Sr3Bi2Te2S4 in R-3m / r²SCAN+rVV10 / G-modulus: 23 GPa / Young modulus: 58 GPa
Hf2CuSi4 in Cmcm / Meep, on r²SCAN / ER of the wire-grid polarizer (WGP) at 365 nm: 35.9 dB / TM transmittance of the wire-grid polarizer at 365 nm: 64 %
MoPd7 in C2/m, no. 12 / r²SCAN / magnetic moment: 0.00 μ_B/atom
Ga4O8Sn in C2/m, no. 12 / TASK / calculated band-gap energy: 3.95 eV
scheelite-type zirconium germanate / Boltzmann equation in r²SCAN / coherence fraction κC/(κP + κC) at room temperature from r2SCAN BTE calculations: 2.93 % / highest-to-lowest directional ratio of lattice thermal conductivity κl at room temperature obtained by solving the BTE with r2SCAN force constants: 1.59 / lowest principal lattice thermal conductivity at room temperature from the phonon Boltzmann equation with r2SCAN force constants: 9.52 W/m-K / mean relative phonon linewidth at room temperature (r2SCAN): 1.1 % / mean phonon thermal conductivity at room temperature calculated with the r2SCAN functional: 13.27 W/m-K
CaSn2O3 in Pnma / an independent-particle absorption spectrum (r²SCAN, shifted to HSE06's gap) / calculated optical absorption edge minus bandgap: 0.33 eV / optical birefringence at 589 nm: 0.137 / index of refraction n for 589 nm light: 2.43
OsZr5 (001) in C2/m, no. 12 / r²SCAN / surface energy: 1.68 J/m^2
Mg2HgCdS4 in I-42m / r²SCAN / bulk modulus B0: 59 GPa
AlGeSc in Cmcm, no. 63 / r²SCAN / bulk modulus B0: 96 GPa
SrV4O10 in P-1 / r²SCAN, at 300 K with vibrations / phonon-corrected volume V at room temperature from the r2SCAN meta-GGA: 12.88 Å3/atom
Ge2O6Zr in Pbcn, no. 60 / r²SCAN with independent particles and HSE06's gap, at 589 nm / refractive-index anisotropy Δn at 589 nm (when below the direct energy gap): 0.050 / refractive index n at 589 nm (below the direct band gap): 2.06
Ca3NaO6Ru in R-3c, no. 167 / Boltzmann equation in r²SCAN (remark: without scattering by spins) / highest-to-lowest directional ratio of lattice thermal conductivity κl at room temperature obtained by solving the BTE with r2SCAN force constants: 1.26 / lowest principal lattice thermal conductivity at room temperature from the phonon Boltzmann equation with r2SCAN force constants: 4.33 W/m-K / mean phonon thermal conductivity at room temperature calculated with the r2SCAN functional: 4.71 W/m-K